Computed values

compound; symmetry; case; method; remark; result
bare Co(0001); -; "N atom (in C6H18N3Ti; bonded to 2 C and Ti; one of 2 alike) of the adsorbed product of the step Ti(NMe2)4 → Ti(NMe2)3* + NMe2*, coverage 1.19 per nm²"; r2SCAN+rVV10; the product may have lower forms; "N–C bond length 1.45 Å; N–Ti bond length 1.93 Å; Δz above the uppermost heavy atom of the adsorbate-free surface 3.5 Å"
bare Cu(111); -; N atom (bonded to 2 C and Si, and to Cu of the surface) of intact adsorbed SiH2(NMe2)2, coverage 1.14 per nm²; r2SCAN+rVV10; -; "N–C bond length 1.47 Å; N–Si bond length 1.79 Å; nitrogen–copper bond distance to the surface 2.22 Å; Δz above the uppermost heavy atom of the adsorbate-free surface 2.3 Å"
Ru(0001) with one fcc-bound H atom per top-layer Ru atom; -; "N atom (in a molecule with no bond to the surface; bonded to 2 C and Hf; one of 3 alike) of intact adsorbed HfCp(NMe2)3, surface coverage 0.99 nm⁻²"; r2SCAN+rVV10; at best metastable, as a reacted form is lower; "N–C bond length 1.45 Å; N–Hf bond length 2.07 Å; Δz above the uppermost heavy atom of the adsorbate-free surface 3.9 Å"
clean (110)-oriented In₀.₅Ga₀.₅As surface; -; N atom (bonded to 2 C, and to Ga of the surface) of intact adsorbed pyridine, surface coverage 0.69 nm⁻²; r2SCAN+rVV10; the alloy is an ordered stand-in; "N–C bond length 1.34 Å; nitrogen–gallium bond distance to the surface 2.10 Å; Δz above the uppermost heavy atom of the adsorbate-free surface 1.2 Å"
hydroxylated monoclinic ZrO₂ (1̄11) facet with 4.5 μ-OH groups per nm²; -; N atom (bonded to 2 C and Hf) of intact adsorbed HfCp(NMe2)3, surface coverage 0.75 nm⁻²; r2SCAN+rVV10; "partly dissociated, with a bond stretched by over 18%; at best metastable, as a reacted form is lower; a bond of the surface opens"; "N–C bond length 1.45 Å; N–Hf bond length 2.11 Å; Δz above the uppermost heavy atom of the adsorbate-free surface 3.4 Å"
4H-SiC; P63mc; Ti on Si's site next to interstitial N, 4H polytype, charge +2, Cs symmetry; RPBE at r2SCAN's lattice; -; nitrogen–carbon bond distance in the defect center 1.276 Å